crystal, symmetry, method, net magnetic moment μ [μ_B/atom]
Hg3CdTe4, "P-43m, No. 215", r²SCAN+rVV10, 0.00